DFT results

[DFT (PBEsol)] BaRu2BP in #107: average DOS within approximately ±0.4 eV of the Fermi level = 0.336 states/eV per atom
[DFT (r2SCAN)] Mn3Fe3CoPt in #25: average DOS within approximately ±0.4 eV of the Fermi level = 0.855 states/eV per atom, spin polarization near the Fermi level = -12.61 %, maximum site-projected spin moment = 3.279 μB
[r2SCAN+SOC] Mg4YPt2 in #136, neutral interstitial boron atom, cell size N_atoms = 28: average DOS within approximately ±0.4 eV of the Fermi level = 0.464 states/eV per atom
[GAM] Zr5Al3N in P63/mcm, S substituting for N, 1 in 4: average DOS within approximately ±0.4 eV of the Fermi level = 0.695 states/eV per atom
[DFT (r2SCAN)] InGa4As2Sb3 in #160, selenium-on-antimony substitution (site 3 of 3), substituted fraction x = 1/9: average DOS within approximately ±0.4 eV of the Fermi level = 0.145 states/eV per atom
[HISS] Ir3InAl2 in #123, neutral iridium vacancy defect (8-fold site), cell size N_atoms = 24: average DOS within approximately ±0.4 eV of the Fermi level = 0.186 states/eV per atom
[DFT (r2SCAN)] LaGa2Al2 in #139, lutetium-on-lanthanum substitution, substituted fraction x = 1/9: average DOS within approximately ±0.4 eV of the Fermi level = 0.419 states/eV per atom
[HSEsol] Zr3Co2In3 in #157, neutral zirconium on the cobalt site, cell size N_atoms = 24: average DOS within approximately ±0.4 eV of the Fermi level = 0.498 states/eV per atom
[DFT-LDA] Ni3Ga7 in #229: average DOS within approximately ±0.4 eV of the Fermi level = 0.265 states/eV per atom
[N12] Ni8AgCu3Sn4 in P4/mmm: average DOS within approximately ±0.4 eV of the Fermi level = 0.534 states/eV per atom
[DFT (r2SCAN)] Ca8As5S in #82, tin-on-arsenic substitution (site 2 of 2), substituted fraction x = 1/10: average DOS within approximately ±0.4 eV of the Fermi level = 0.120 states/eV per atom
[DFT (r2SCAN)] CaPd7 in Fm-3m, Co substituting for Pd (next to 12 Pd), 1 in 28: average DOS within approximately ±0.4 eV of the Fermi level = 0.963 states/eV per atom, maximum site-projected spin moment = 2.388 μB
[r2SCAN+rVV10] NiAs-type TiS, platinum-on-titanium substitution, substituted fraction x = 1/18: average DOS within approximately ±0.4 eV of the Fermi level = 0.641 states/eV per atom
[DFT (PBEsol)] HfTi2B4 in #71: average DOS within approximately ±0.4 eV of the Fermi level = 0.370 states/eV per atom
[HISS] SrPd6Sb4 in P-6m2: average DOS within approximately ±0.4 eV of the Fermi level = 0.329 states/eV per atom
[HISS] WMnPd14 in P4/mmm (remark: doubtful: the cells may be in different spin or electronic states, so their differences needn't come from the stated change): average DOS within approximately ±0.4 eV of the Fermi level = 0.498 states/eV per atom, spin polarization near the Fermi level = -23.14 %